DFT results

TaIrSn (F-43m)
functional: PBEsol
elastic tensor component C44: 86.64 GPa
VRH Poisson's ratio: 0.323
longitudinal sound velocity vl (polycrystalline): 4.688 km/s
aggregate shear-wave velocity VS: 2.399 km/s
elastic Debye temperature θD: 297.2 K

In₂Al₂AsBi₃ (R3m)
functional: PET-MAD-S 1.6 (machine-learned potential)
elastic tensor component C44: 20.16 GPa
VRH Poisson's ratio: 0.283
longitudinal sound velocity vl (polycrystalline): 3.438 km/s
aggregate shear-wave velocity VS: 1.890 km/s
elastic Debye temperature θD: 196.2 K

Ca2PdSe (R-3m)
functional: PET-OMat-S (machine-learned potential)
elastic tensor component C44: 29.69 GPa
VRH Poisson's ratio: 0.278
longitudinal sound velocity vl (polycrystalline): 4.238 km/s
aggregate shear-wave velocity VS: 2.351 km/s
elastic Debye temperature θD: 262.2 K

SrAg2S2 (I41/amd)
functional: PET-OMat-S (machine-learned potential)
elastic tensor component C44: 11.90 GPa
VRH Poisson's ratio: 0.322
longitudinal sound velocity vl (polycrystalline): 3.444 km/s
aggregate shear-wave velocity VS: 1.764 km/s
elastic Debye temperature θD: 202.6 K

ZnSc₂Zr (P4/mmm)
functional: PET-MAD-S 1.6 (machine-learned potential)
elastic tensor component C44: 51.73 GPa
VRH Poisson's ratio: 0.274
longitudinal sound velocity vl (polycrystalline): 4.839 km/s
aggregate shear-wave velocity VS: 2.702 km/s
elastic Debye temperature θD: 322.4 K

ordered HgS₀.₈Te₀.₂ (R3m)
functional: PBEsol
elastic tensor component C44: 11.72 GPa
VRH Poisson's ratio: 0.379
longitudinal sound velocity vl (polycrystalline): 3.086 km/s
aggregate shear-wave velocity VS: 1.362 km/s
elastic Debye temperature θD: 152.5 K

HfPtSi (F4̄3m)
functional: PBEsol
elastic tensor component C44: 84.45 GPa
VRH Poisson's ratio: 0.323
longitudinal sound velocity vl (polycrystalline): 4.718 km/s
aggregate shear-wave velocity VS: 2.415 km/s
elastic Debye temperature θD: 304.8 K

ordered Ta₀.₅Nb₂.₅In (I4/mmm)
functional: PET-OMAD-S (machine-learned potential)
elastic tensor component C44: 71.65 GPa
VRH Poisson's ratio: 0.325
longitudinal sound velocity vl (polycrystalline): 4.712 km/s
aggregate shear-wave velocity VS: 2.402 km/s
elastic Debye temperature θD: 303.5 K

Pd₂AgSb (Fm3̄m)
functional: GAM
elastic tensor component C44: 68.00 GPa
VRH Poisson's ratio: 0.344

La₂GaTe (P4/mmm)
functional: PET-OMat-S (machine-learned potential)
elastic tensor component C44: 11.12 GPa
VRH Poisson's ratio: 0.364

Sr₂Zn₂BiSbF₂ (P4mm)
functional: PET-MAD-S 1.6 (machine-learned potential)
remark: doubtful: the cell is unstable against strain in DFT
elastic tensor component C44: 25.44 GPa
VRH Poisson's ratio: 0.282
longitudinal sound velocity vl (polycrystalline): 3.594 km/s
aggregate shear-wave velocity VS: 1.980 km/s
elastic Debye temperature θD: 233.3 K

Li2TlBiO4 (I-42m)
functional: MACE-MPA-0 (machine-learned potential)
elastic tensor component C44: 23.75 GPa
VRH Poisson's ratio: 0.388
longitudinal sound velocity vl (polycrystalline): 3.052 km/s
aggregate shear-wave velocity VS: 1.307 km/s
elastic Debye temperature θD: 181.9 K

Li₂Pd₃Zn (P4/mmm)
functional: MACE-MPA-0 (machine-learned potential)
elastic tensor component C44: 53.61 GPa
VRH Poisson's ratio: 0.301
longitudinal sound velocity vl (polycrystalline): 3.989 km/s
aggregate shear-wave velocity VS: 2.126 km/s
elastic Debye temperature θD: 294.4 K

TiTaNbC₃ (P4mm)
functional: PET-OMat-S (machine-learned potential)
elastic tensor component C44: 148.2 GPa
VRH Poisson's ratio: 0.241
longitudinal sound velocity vl (polycrystalline): 7.600 km/s
aggregate shear-wave velocity VS: 4.437 km/s
elastic Debye temperature θD: 659.0 K

AgZnSn (F4̄3m)
functional: HSE06
elastic tensor component C44: 18.22 GPa
VRH Poisson's ratio: 0.415
longitudinal sound velocity vl (polycrystalline): 3.163 km/s
aggregate shear-wave velocity VS: 1.204 km/s
elastic Debye temperature θD: 145.6 K

RhAgCu₄ (P4/mmm)
functional: PET-OMAD-S (machine-learned potential)
elastic tensor component C44: 92.51 GPa
VRH Poisson's ratio: 0.375
longitudinal sound velocity vl (polycrystalline): 4.628 km/s
aggregate shear-wave velocity VS: 2.071 km/s
elastic Debye temperature θD: 298.7 K

ordered GaP₀.₂Sb₀.₈ (R3m)
functional: PET-OMat-S (machine-learned potential)
elastic tensor component C44: 26.44 GPa
VRH Poisson's ratio: 0.244
Vickers hardness (empirical model): 4.452 GPa
longitudinal sound velocity vl (polycrystalline): 4.128 km/s
aggregate shear-wave velocity VS: 2.401 km/s
elastic Debye temperature θD: 260.8 K

TaGeP (P4/nmm)
functional: PET-MAD-S 1.6 (machine-learned potential)
elastic tensor component C44: 62.81 GPa
VRH Poisson's ratio: 0.256
longitudinal sound velocity vl (polycrystalline): 5.152 km/s
aggregate shear-wave velocity VS: 2.949 km/s
elastic Debye temperature θD: 387.8 K

TiIrRhSn (I4̄m2)
functional: PBEsol
elastic tensor component C44: 86.11 GPa
VRH Poisson's ratio: 0.324
longitudinal sound velocity vl (polycrystalline): 5.236 km/s
aggregate shear-wave velocity VS: 2.674 km/s
elastic Debye temperature θD: 358.6 K

Ta₂HfW₅ (P4̄m2)
functional: SevenNet-l3i5 (machine-learned potential)
elastic tensor component C44: 49.44 GPa
VRH Poisson's ratio: 0.414
longitudinal sound velocity vl (polycrystalline): 4.265 km/s
aggregate shear-wave velocity VS: 1.630 km/s
elastic Debye temperature θD: 213.8 K

Mg4Cu3In (P4/mmm)
functional: PET-OMAD-S (machine-learned potential)
remark: doubtful: it relaxed to a cell whose proportions differ from the given one's by over 8%
elastic tensor component C44: 51.45 GPa
VRH Poisson's ratio: 0.316
longitudinal sound velocity vl (polycrystalline): 4.415 km/s
aggregate shear-wave velocity VS: 2.290 km/s
elastic Debye temperature θD: 298.6 K

TiMo₂Pt (P4₂/mmc)
functional: MACE-MPA-0 (machine-learned potential)
elastic tensor component C44: 54.74 GPa
VRH Poisson's ratio: 0.363
longitudinal sound velocity vl (polycrystalline): 5.449 km/s
aggregate shear-wave velocity VS: 2.527 km/s
elastic Debye temperature θD: 338.4 K

Zn₂Al₃ (R3̄m)
functional: SevenNet-0 (machine-learned potential)
elastic tensor component C44: 9.04 GPa
VRH Poisson's ratio: 0.415
longitudinal sound velocity vl (polycrystalline): 4.199 km/s
aggregate shear-wave velocity VS: 1.603 km/s
elastic Debye temperature θD: 213.9 K

Zn₂Al₂Se₅ (P3̄m1)
functional: SevenNet-l3i5+D3(BJ) (machine-learned potential)
elastic tensor component C44: 11.76 GPa
VRH Poisson's ratio: 0.299